Simulation summary

monoclinic Sb₃AsS₆ in P2₁/m, No. 11 by rVV10 => formation energy -0.31 eV/atom
CoNi2Sb in P4/mmm by DFT-r2SCAN => formation energy 0.04 eV/atom
monoclinic Co₃Cu₃Ni₂ in P2/m, No. 10 by DFT-HSE06 (remark: doubtful: it includes the strain energy of another functional's geometry) => formation energy 0.02 eV/atom
Sc8Te11Se in C2 by DFT-r2SCAN => formation energy -1.49 eV/atom